First-principles data

Formula; Space group; Functional; Energy of mixing ΔE_mix (reference states: LiSe8 and LiS8, both in space group C2/m) [meV atom⁻¹]
triclinic LiSe5S3; P1, triclinic; BEEF-vdW; 15.05